Calculated properties

PBE0-D3(BJ) gives gaseous SnH2Cl2 a permanent electric dipole moment of 2.59 D, an E(HOMO) of -8.96 eV, a theoretical HOMO-LUMO energy gap of 7.49 eV, a zero-point correction of 42.3 kJ/mol, an entropy at 298 K and standard pressure of 314 J/(mol K) and an ω of the strongest IR band (harmonic) of 379 cm^-1.
DD-PBE0 predicts that an O vacancy capturing one H in amorphous Ga-Zn-O (Ga:Zn = 2:1) (average over sites) (remark: a learned potential made the glass; not checked against measurements; leaves out levels buried in the valence band, so may be too shallow; some of its traps are shallow in r2SCAN, and may ionise in a larger cell) has an occupied KS defect level relative to the CBM, charge state -1 of -2.92 eV.
r²SCAN+rVV10 gives antipolar o-HfO₂ (Pbca) with 3.12% Co cation substitution compensated by 1.56% vacancies on the O sublattice (zero stress, one Hf₃₁CoO₆₃ special quasirandom structure (SQS)) an ECN(Co) of 5.9, a mean bond length around Co of 2.137 Å, an ECN(Hf) of 6.8, a mean bond length around Hf of 2.130 Å, an ECN(O) of 3.5 and a mean bond length around O of 2.128 Å.
transition-state theory on rev-vdW-DF2//r²SCAN+rVV10 gives the reaction GeH3SiH3(g) → GeH2SiH3* + H* (dissociative adsorption) at two neighbouring rebonded atoms at a step's foot (bare Si and bare Si) on 2×1-reconstructed Si(001) with rebonded SB steps, otherwise H-terminated (surface cell area 4.73 nm²) (remark: r2SCAN+rVV10 missed its lab check on barriers) a log10 of the rate in s⁻¹ per unoccupied site for gas-phase reactant at 1 Torr crossing the barrier at 800 °C of 4.0 and a log10 of the rate in s⁻¹ per unoccupied site for gas-phase reactant at 1 Torr crossing the barrier at 1000 °C of 3.6.
scalar-relativistic r²SCAN predicts that the nitrogen–chromium neutral-atom pair in isolation (minimum-energy electronic state among those found) has a HOMO level at 1.4 Å separation of -4.88 eV.
r²SCAN+rVV10//rev-vdW-DF2 predicts that the CH₃CH + O → CH₂CH + OH reaction with all species adsorbed on Rh(111) (remark: the same calculation in rev-vdW-DF2 missed its lab check; the slab's lower magnetic state isn't used) has an activation barrier from reactants adsorbed at infinite separation of 1.45 eV.
PBE0-D3(BJ)//ωB97X-D3(BJ) gives dissociative electron attachment to gas-phase InF₂I yielding InF₂⁻ + I (remark: not checked against measurements) a 0 K thermochemical limit for the reaction of -0.50 eV.
RPBE//r²SCAN+rVV10 predicts that the reaction Al* + 3 F* + SiCl4(g) → Al vacancy + AlF2Cl(g) + SiFCl3(g) at a top Al atom (originally bonded to 5 F) on α-AlF3(11-20) (1.39 nm² cell) (remark: r2SCAN+rVV10 missed its lab check on which materials etch) has an overall reaction energy per atom removed of 1.97 eV.
TASK on r²SCAN+rVV10 geometries gives the TiN/o-Hf₀.₅Zr₀.₅O₂/TiN stack in short circuit ((001)-oriented Pca2_1 film, Ti-terminated (111) electrodes) (8 cation planes thick, ordered alloy, rock-salt TiN strained to fit the film, abrupt single-domain model, polarization counted from cubic fluorite, with 1 O removed for each outermost cation at its top interface, at the top electrode) (remark: the same calculation in r2SCAN+rVV10 missed its lab check; a band edge is near the Fermi level in r2SCAN+rVV10, so carriers may spill into the film; includes any change in the interface's bonding) a switching-induced shift of the electron injection barrier (P away from minus toward the electrode) of 1.35 eV.
PBE0-D3(BJ)//ωB97X-D3(BJ) gives the gas-phase oxidative addition IrCp(CO) + NH3 → IrH(NH2)Cp(CO) (remark: the same calculation in ωB97M-V missed its lab check on activation energies; strong spin-orbit coupling is left out) a singlet TS enthalpy relative to isolated reactants (T = 298 K) of -51.9 kJ/mol.
r²SCAN-D4/SMD//B3LYP-D4 gives Si–O bond cleavage in SiH(OH)₂–OSiH₃ (hydrogen silsesquioxane cluster model) by HF with H₃O⁺ in aqueous solution (with 3 extra water molecules treated explicitly, 1 mol L⁻¹ preassembled etchant, via an associative pathway) (remark: this method missed its lab check; in ωB97M-V/SMD it lies below a neighboring minimum, so is no barrier from that side) a Gibbs free energy change from the isolated reactants to transition state 3 (silicon–oxygen bond scission) at 25 °C of 36.1 kJ/mol.
ωB97M-V//PBE0-D3(BJ) predicts that the gas-phase reaction Ge(guan)2 → Ge(guan) + guan (guan: N,N'-diisopropyl-2-dimethylamidoguanidinato) (remark: not checked against measurements) has a bond strength as the dissociation enthalpy at T = 298 K of 294.6 kJ/mol, a ΔG_rxn at 298 K and 1 bar of 226 kJ/mol, a ΔG_rxn at 500 K and 1 bar of 179 kJ/mol and a ΔG_rxn at 700 K and 1 bar of 132 kJ/mol.
HSE06 on r²SCAN geometries gives an O atom (bonded to 2 In and 1 Ga; 2.21 Å from the defect) at an O vacancy (charge 0; the missing O was bonded to 2 In and 1 Ga; nearest metals In at 1.5 Å, In at 1.8 Å, Ga at 1.9 Å, Ga at 3.5 Å and In at 3.6 Å) in amorphous In-Ga-O with In:Ga = 2:1 (remark: such values missed their lab check; a learned potential made the glass) a nuclear quadrupole coupling constant C_Q of ¹⁷O of -3.65 MHz.
rev-vdW-DF2//r²SCAN+rVV10 predicts that the reaction Sc* + 3 F* + 3 Sn(acac)2(g) → Sc vacancy + Sc(acac)3(g) + 3 SnF(acac)(g) at a top Sc atom (originally bonded to 5 F) on ScF₃(100) (5-fold-coordinated site) (surface unit cell of 1.62 nm²) (remark: r2SCAN+rVV10 missed its lab check on which materials etch; the vacancy's form may be peculiar to r2SCAN+rVV10) has an overall reaction energy per atom removed of 3.28 eV.
r²SCAN+rVV10 predicts that zinc blende GaN with Zn on 16.7% of the cation sites and Nb on 8.33% of the cation sites (stress-free, one quasi-random Ga36Zn8Nb4N48 cell) has an ECN(Ga) of 3.9, a mean bond length around Ga of 1.944 Å, an ECN(Nb) of 3.9, a mean bond length around Nb of 1.947 Å, an ECN(Zn) of 3.8 and a mean bond length around Zn of 2.013 Å.
LAK on r²SCAN geometries predicts that an O atom (bonded to 1 In, 1 Ga and 1 Zn; 3.90 Å from the defect) at interstitial H (charge +1; as a hydroxyl; nearest metals In at 2.6 Å, In at 2.8 Å, Ga at 2.8 Å, In at 2.9 Å and Ga at 3.1 Å) in amorphous phase of In-Ga-Zn-O with 2:1:1 cation stoichiometry (remark: such values missed their lab check; a learned potential made the glass) has a nuclear quadrupole coupling constant C_Q of ¹⁷O of 4.83 MHz.